Simulation summary

reaction Mo((CH3)3CN)2Cl2* + Al* → Mo((CH3)3CN)2Cl* + AlCl* on Mo(110) precovered with 14.3 Al per nm², 1.75 nm² of surface per periodic cell by harmonic transition-state theory on optB88-vdW//rev-vdW-DF2 (remark: the same calculation in rev-vdW-DF2 missed its lab check on clean surfaces' barriers; an adsorbed state may be short-lived; it may split as it lands; may be too fast, as any rise to the separated fragments isn't counted) → log10 k_fwd (s⁻¹ per site, unit coverages) at 200 °C 9.2, log10 k_fwd (s⁻¹ per site, unit coverages) at 300 °C 9.9, log10 k_fwd (s⁻¹ per site, unit coverages) at 400 °C 10.4